Computed values

DFT-PBEsol predicts that trigonal P2 Si1 Zn1 [#156] has a volume of 19.2 Å³ per atom.

PBE+D3(BJ) predicts that SnPN3 [Amm2] has a volume of 13.8 Å³ per atom.

DFT-PBEsol predicts that CdZnSeTe [P3m1] has a volume of 28.1 Å³ per atom.

DFT-PBE predicts that cubic mercury sulfide (HgS₂) [#205] has a volume of 23.3 Å³ per atom.

DFT-PBEsol predicts that Pt2CuAl [P4/mmm] (+1.2% uniaxial strain along [001]) has a volume of 13.7 Å³ per atom.

DFT-PBE predicts that cubic Ge1 O4 Ti1 [#216] (-4.5% isotropic strain within the (001) plane) has a volume of 22.5 Å³ per atom.

DFT-PBE gives tetragonal Ca2 Cu1 O4 Sb1 [#123] (at 5 gigapascals) a volume of 13.2 Å³ per atom.

SevenNet-0 (machine-learned potential) gives monoclinic Hf1 O8 Si1 Sn2 [#3] a volume of 11.2 Å³ per atom.

DFT-PBE gives trigonal intermetallic Lu₂MnFe₃ [#156] a volume of 15.1 Å³ per atom.

DFT-PBEsol gives rhombohedral indium scandium oxide (InScO₃) [#161] a volume of 12.2 Å³ per atom.

DFT-PBEsol gives rhombohedral C1 Hg1 K4 S1 [#160] (-2% isotropic strain within the (0001) plane) a volume of 28.9 Å³ per atom.

rSCAN predicts that BAlAsSb [P3m1] has a volume of 21.0 Å³ per atom.